{"formula": "Hf3S5Se3Zr", "sg": "Pm", "xc": "PBE+D3(BJ)", "V/N [Å³/atom]": 22.6}
{"formula": "rock-salt CaSe", "sg": "Fm-3m", "case": "+0.75% strain applied along the [110] axis", "xc": "PET-OMat-S+D3(BJ) (machine-learned potential)", "V/N [Å³/atom]": 25.4}
{"formula": "ClFNa2", "sg": "P4/mmm", "xc": "SevenNet-l3i5 (machine-learned potential)", "enthalpy of formation [eV atom⁻¹]": -2.18}
{"formula": "O4SiTi", "sg": "Pmn2_1", "xc": "MACE-MPA-0 (machine-learned potential)", "G_Hill [GPa]": 144.1, "isotropic Young's modulus in the Voigt–Reuss–Hill (VRH) scheme [GPa]": 359.4, "VRH Poisson's ratio": 0.247, "longitudinal sound velocity vl (polycrystalline) [km s⁻¹]": 10.16, "polycrystalline shear wave velocity [km s⁻¹]": 5.887, "elastic Debye temperature θD [K]": 924.5}
{"formula": "Y2Sc3Al2N7", "sg": "Imm2", "xc": "PET-MAD-S 1.6+D3(BJ) (machine-learned potential)", "enthalpy of formation [eV atom⁻¹]": -1.86}
{"formula": "N2SnTi4Zn", "sg": "P-6m2", "case": "biaxially strained by -0.5% in the (0001) plane", "xc": "optB86b-vdW", "V/N [Å³/atom]": 13.6}
{"formula": "AlAs6Ga6InP2", "sg": "Cm", "case": "+0.75% shear, axes [100] and [010]", "xc": "DFT (LDA)", "computed minimum direct band gap [eV]": 0.568}
{"formula": "GaN2Sb", "sg": "P3m1", "xc": "DFT-HSE06", "computed minimum direct band gap [eV]": 1.167}
{"formula": "CuH3K", "sg": "I4/mcm", "case": "biaxially strained by -1.5% in the (001) plane", "xc": "DFT-PBE", "perpendicular strain ε⊥ along the (001) normal [%]": 0.445}
{"formula": "AuIn4", "sg": "C2/m", "xc": "DFT-PBEsol", "electronic density of states near the Fermi level (within about 0.2 eV) [states/eV per atom]": 0.415}
{"formula": "Cd4SSe2Te", "sg": "P3m1", "case": "biaxially strained by +1.5% in the (0001) plane", "xc": "PET-OMat-S (machine-learned potential)", "total energy per atom referenced to zero strain [meV per atom]": 3.153, "⟨σ∥⟩ (tension positive) [GPa]": 1.065}
{"formula": "rhodplumsite (Pb2Rh3S2)", "xc": "DFT (LDA)", "computed energy band gap [eV]": 0.00}
{"formula": "Sr2HfZrO6", "sg": "P4/mmm", "xc": "DFT-r2SCAN", "V/N [Å³/atom]": 14.1}
{"formula": "cubic perovskite O3SnSr", "xc": "PET-OMat-S (machine-learned potential)", "lowest zone-center optical phonon frequency (negative if imaginary) [cm⁻¹]": 55.72}
{"formula": "O6RuSnSr2", "sg": "C2/m", "case": "biaxially strained by +2% in the (100) plane", "xc": "DFT (LDA)", "magnetic moment per atom [μB/atom]": 0.20}
{"formula": "rock-salt PbS", "case": "+1.5% strain applied along the [110] axis", "observed": "unstrained PbS (galena, Fm-3m): band gap = 0.4 eV", "xc": "GW (G0W0 from LDA)", "computed energy band gap [eV]": 0.78}
{"formula": "Al4AuLi", "sg": "Cccm", "xc": "PET-OMat-S (machine-learned potential)", "remark": "without LO-TO splitting", "ω_max(Γ) [cm⁻¹]": 540}
{"formula": "Se4VZr", "sg": "Pc", "xc": "DFT-PBEsol", "magnetic moment per atom [μB/atom]": 0.17}
{"formula": "AlB7N8", "sg": "Cm", "xc": "PBE+D3(BJ)", "average electron effective mass [mₑ]": 1.61}
{"formula": "BeS4Zn3", "sg": "P3m1", "xc": "PET-OMAD-S (machine-learned potential)", "compression modulus [GPa]": 79}
{"formula": "NbW2ReTe8", "sg": "Pmm2", "xc": "DFT-PBE", "average electron effective mass [mₑ]": 2.25}
{"formula": "Fe8Hf3Nb", "sg": "P3m1", "case": "+1.6% strain applied along the [0001] axis", "xc": "DFT-PBE", "unit-cell parameter a [Å]": 4.885, "unit-cell edge length c [Å]": 8.110, "ρ_calc [g/cm^3]": 10.65, "mean nearest-neighbour distance [Å]": 2.578, "min. Hf–1NN distance [Å]": 2.857, "largest Hf–ligand distance in the first coordination shell [Å]": 3.055}
{"formula": "GeO3Si", "sg": "Pm-3m", "xc": "DFT-HSE06", "computed minimum direct band gap [eV]": 3.526}
{"formula": "In6SSe2Te3", "case": "nanosheet", "xc": "PBE+D3(BJ)", "average electron effective mass [mₑ]": 0.30}